Simulation summary

Within optB88-vdW, monoclinic NbSe2 (Cm) is found to have a density of states within about 0.4 eV of the Fermi level of 0.739 states/eV per atom.
A neutral Si interstitial in SnSi3C2Ge2 (Fmm2) (32-atom cell) was studied in EV93 (remark: doubtful: the cells may differ in a second way, such as a distortion that only some of them made, so their differences needn't come from the stated change), where its density of states within about 0.4 eV of the Fermi level equals 0.194 states/eV per atom.
Within MS-PBEl, the Nb_Sc defect in orthorhombic Sc2Zn3In3 (Pmmm) (25% Nb substitution) is found to have a density of states within about 0.4 eV of the Fermi level of 0.357 states/eV per atom.
The Ir_W^{×} defect (site 2 of 2) in orthorhombic WIrRh2 (Amm2) (cell size N_atoms = 32) was studied in r2SCAN+SOC, where its density of states within about 0.4 eV of the Fermi level equals 0.778 states/eV per atom.
The Hf_Ta defect in CrB-type TaB (1 out of 14) was studied in HISS+SOC, where its density of states within about 0.4 eV of the Fermi level equals 0.130 states/eV per atom.
Within HSE, a neutral Sn-on-Ag antisite (site 1 of 2) in Ag2SnSb (P21/m) (32-atom cell) is found to have a density of states within about 0.4 eV of the Fermi level of 0.337 states/eV per atom.
Within HSE06+D3(BJ), the Pb_As defect in monoclinic AsP (P21/m) (1 out of 16) is found to have a density of states within about 0.4 eV of the Fermi level of 0.086 states/eV per atom.
monoclinic TaW2MoS8 (Cm) was studied in GFN1-xTB (tight binding), where its density of states within about 0.4 eV of the Fermi level equals 0.353 states/eV per atom.